HSE06 predicts that tetragonal NaInS<sub>2</sub> (I4<sub>1</sub>/amd) has a calculated E<sub>gap</sub> of 2.41 eV. Experiment gives NaInS2 (R-3m) a band gap of 2.3 eV.
DD-r²SCANH with spin-orbit coupling gives triclinic NaLi<sub>3</sub>WO<sub>5</sub> (P-1) a calculated E<sub>gap</sub> of 6.47 eV.